## NaLiSrBr4 (space group Cm), at 1 GPa
WC results
calculated electronic band gap: 4.31 eV

## CsAuF6 (space group R-3m), +1% biaxial strain in (0001), no Poisson relaxation
PBEsol+D3(BJ) results
calculated electronic band gap: 2.11 eV

## Be2HgZnTe4 (space group Pmm2)
B1WC results
calculated electronic band gap: 1.76 eV

## MoSbBi (space group I4/mmm), at a pressure of 2 GPa
r²SCAN-L results
calculated electronic band gap: 0.00 eV

## Ag2TeI6 (space group R-3)
RS-DDH results
calculated electronic band gap: 2.45 eV

## ZnO
DD-r²SCANH results
calculated electronic band gap: 3.35 eV
experimental value: band gap 3.2 eV (wurtzite)

## ordered In0.25Ga0.25Al0.5N (space group I-4), +1.5% biaxial strain parallel to (001)
MS0 results
calculated electronic band gap: 2.34 eV

## FePb (space group Cmmm)
r²SCAN+rVV10 results
calculated electronic band gap: 0.00 eV